{"formula": "orthorhombic Ba1 F1 H1 O1", "sg": "Pmn21, orthorhombic", "xc": "r²SCAN", "Ba 5p electron count per atom (filled states)": 5.9, "centre of gravity of the occupied Ba 5p states with respect to the top of the valence band [eV]": -9.77, "O 2p electron count per atom (filled states)": 5.3, "centre of gravity of the occupied O 2p states with respect to the top of the valence band [eV]": -1.06, "H 1s electron count per atom (filled states)": 0.3, "centre of gravity of the occupied H 1s states with respect to the top of the valence band [eV]": -4.05}